We ran r2SCAN on FeCuC (P1̄) and found that its net moment is 0.89 μB/atom.
We ran r2SCAN+rVV10 on Na₃AgPd₂Te₄ (Pmn2₁) and found that its net moment is 0.00 μB/atom.
We ran r2SCAN+U on Cu₂ZnNiO₅ (P1) and found that its net moment is 0.00 μB/atom.
When NaFeAl₄O₈ (P2/m) is calculated with r2SCAN+U, the net moment is 0.00 μB/atom.
When YAg3PdO4 (P-1) is calculated with r2SCAN, the net moment is 0.00 μB/atom.
When GeSeS3 (C2221) is calculated with r2SCAN+rVV10, the net moment is 0.00 μB/atom.
We ran r2SCAN+rVV10 on ScNi₃ (Pm3̄m) and found that its net moment is 0.15 μB/atom.
When MnFeIr₄Al₂ (P4/mmm) is calculated with r2SCAN, the net moment is 1.12 μB/atom.
We ran r2SCAN+U on manganic oxide (Mn₂O₃) (Pbcn) and found that its net moment is 0.00 μB/atom.
When In₂Ge₃Sb₂ (R3̄m) is calculated with r2SCAN+rVV10, the net moment is 0.00 μB/atom.
When ZrMo2O6 (Pbcn) is calculated with r2SCAN, the net moment is 0.00 μB/atom.
We ran r2SCAN+rVV10 on ZnAl₂SnO₅ (I4mm) and found that its net moment is 0.00 μB/atom.
We ran r2SCAN+U on CuRuO₃ (R3̄m) (remark: the magnetic order is undecided) and found that its net moment is 0.30 μB/atom.
When MnFe₅B₃ (Fmmm) is calculated with r2SCAN, the net moment is 1.59 μB/atom.
When Sc2Ti2N3 (C2/m) is calculated with r2SCAN, the net moment is 0.00 μB/atom.
We ran r2SCAN+rVV10 on Bi₂SiSe₅ (Cmc2₁) and found that its net moment is 0.00 μB/atom.